DFT results

crystal & symmetry & system & functional & remark & result \\
\hline
Y4AlS3 & Cmmm & neutral Al vacancy, 32-atom cell & SOGGA & - & electronic DOS in a window of about ±0.4 eV centered on the Fermi energy 0.433 states/eV per atom \\
WMoO6 & Pm & sheet, 1 layer & HSE06@PBE & doubtful & IP 9.9 eV \\
BaAgO2 & Cmmm & - & MACE-MPA-0 (machine-learned potential) & - & C44 31.41 GPa; Poisson's ratio from the Hill-averaged bulk and shear moduli 0.263; polycrystalline longitudinal sound velocity 4.487 km/s; isotropic aggregate V$_S$ 2.546 km/s; Debye temperature from elastic wave velocities 324.1 K \\
Sc$_4$C$_2$F & R$\bar{3}$m & - & hybrid DFT (HSE06) & - & electronic DOS in a window of about ±0.2 eV centered on the Fermi energy 0.436 states/eV per atom \\
Ca-Mg-Cu compound CaMgCu & P4/nmm & (1 0 0) facet, film thickness 12.7 Å & DFT-PBEsol & - & workfunction 3.3 eV \\
Y2RhAl4Ge2 & I4/mmm & (101) surface, 8.1 Å film & HISS & doubtful: it includes the strain energy of another functional's geometry & surface energy per unit area 1.5 J/m² \\
B3 BeS & - & antimony-on-sulfur substitution (Sb$_{\mathrm{S}}$), 1/27 substitution & mBEEF & - & net spin magnetization integrated over the cell 1 μB; maximum local spin moment 0.257 μB \\
zinc cadmium selenide (ZnCd$_3$Se$_4$) & Amm2 & - & hybrid DFT (HSE06) & - & average distance between Cd and its 4 nearest neighbours 2.655 Å \\